Simulation summary

Task: estimate the OFR2 result for ScTiO (space group P4/nmm).
Answer: ΔHf -2.0 eV per atom

Q: What does PBEsol give for Sc4HfCd (space group P4/mmm)?
A: The lowest optical phonon frequency at Γ (imaginary shown as negative) is 56.75 cm⁻¹, the phonon contribution to the basal-plane electrical resistivity at 300 K is 60.56 μΩ-cm, the phonon-induced electrical resistivity in the c direction at 300 K is 149.4 μΩ-cm, the dimensionless electron–phonon coupling λel-ph is 0.570 and the electron mean free path at 300 K is 2.101 nm.